r²SCAN run on (11-20)-oriented HgSnSe surface (space group P3m1, no. 156), 4.1-Å-thick slab finished: ionisation energy = 5.01 eV